Computed values

rev-vdW-DF2 predicts that the band of the torsion of OH bonded to Si (mixed with the C-C stretch of CH3 bonded to C; one mode per cell) at the reacting site after the step O-HfCl3* + tBuOH → O-HfCl2(OtBu)* + HCl (earlier: HfCl4 binds at O-H and loses Cl as HCl) on α-cristobalite SiO2(101) with 4.9 single silanols per nm² (1.6 nm² cell) (remark: such values missed their lab check in r2SCAN+rVV10; the product may have lower forms) has a harmonic normal-mode frequency of 790 1/cm.
GGA-PBEsol predicts that the band of the rock of CH3 bonded to three Mo (mixed with the symmetric Mo-C stretch of CH3 bonded to three Mo; the lower in wavenumber of 2 such; one mode per cell) at the reacting site after the step NMe2* → NMe* + CH3* (earlier: NMe2 is adsorbed alone) on pristine Mo(110) (cell covering 1.1 square nanometres) (remark: such values missed their lab check in r2SCAN+rVV10; the product may have lower forms) has a harmonic normal-mode frequency of 469 1/cm.
GGA-PBEsol predicts that the band of the in-plane vibration of H bonded to three Ru (2 modes per cell) at the reacting site after the step RuCp2 → C10H9Ru* + H* (RuCp2 dissociates at a C-H bond of a ring) on pristine Ru(0001) (cell covering 1.0 square nanometres) (remark: such values missed their lab check in r2SCAN+rVV10; the product may have lower forms) has an intensity-weighted band centre (harmonic) of 829 1/cm.
r2SCAN+rVV10 predicts that the band of the bend of OH bonded to Si (3 modes per cell) at the reacting site before the step O-H* + HfCl4 → O-HfCl3* + HCl on β-Si3N4(0001) (OH: 6.0 nm⁻², NH: 6.0 nm⁻²) (cell covering 1.5 square nanometres) (remark: such values missed their lab check in r2SCAN+rVV10) has an intensity-weighted band centre (harmonic) of 988 1/cm and a harmonic band position after H → D exchange of 752 1/cm.
RPBE at r2SCAN's lattice gives the Mg(Si)–Ti(Si) complex in 4H-silicon carbide (P63mc) (4H polytype, charge -2, C1 symmetry, local vibrational mode: the highest of 5, mostly of atoms other than the defect's Mg) (remark: may lie within the host's longitudinal optical band) a mode frequency (harmonic) of 958 1/cm.
HSE06 at r2SCAN's lattice gives the Al(Zn)–Li(Zn) complex in zinc selenide (ZnSe) (charge 0, Cs symmetry, local vibrational mode: the highest of 6, mainly a stretch of Se-Li) an ω_harm (64-site cell, 1 k-point) of 426 1/cm.
rev-vdW-DF2 predicts that the band of the O-H stretch of OH bonded to Ga and In (one mode per cell) at the reacting site before the step O-SiH2(NEt2)* + H2O → O-SiH2(OH)* + HNEt2 (earlier: SiH2(NEt2)2 binds at O-H and loses NEt2 as HNEt2) on amorphous InGaZnO4 slab bearing 6.9 OH per square nanometer of surface (cell covering 1.2 square nanometres) (remark: such values missed their lab check in r2SCAN+rVV10; one small patch, and a learned potential made the glass) has a harmonic normal-mode frequency of 3668 1/cm.
r2SCAN+rVV10 gives the band of the Si-H stretch of SiH bonded to three Si (one mode per cell) beside the reacting site before the step SbH3(g) → SbH2* + H* (at two bonded surface atoms (bare Si and bare Si)) on H/Si(110) (H-capped everywhere but the reacting site) (cell covering 1.3 square nanometres) a harmonic normal-mode frequency of 2157 1/cm, a band position with Morse anharmonic correction of 2077 1/cm and a harmonic band position after H → D exchange of 1551 1/cm.